Calculated properties

Compound & Case & Theory & Remark & Ti–H bond length [angstrom] & Minimum Ti–Ti bond length [angstrom] & Length of the longest titanium–titanium bond [angstrom] & Shortest Ti(surface)–O(adsorbate) bond length [angstrom] & Largest Ti(surface)–O(adsorbate) bond distance [angstrom] \\
\hline
bare Ti(0001) slab & surface Ti atom (bonded to H and 9 Ti, and to 2 O of the adsorbate; 0.1 Å above the adsorbate-free surface's top heavy atom) beside reacted hexafluoroacetylacetone (enol) (split into C5HF4O2 (on Ti), 2 × F (on Ti) and H (on Ti)), coverage 0.84 per nm² & r2SCAN+rVV10 & other products may be lower & 1.98 & 2.77 & 3.01 & 2.09 & 2.17 \\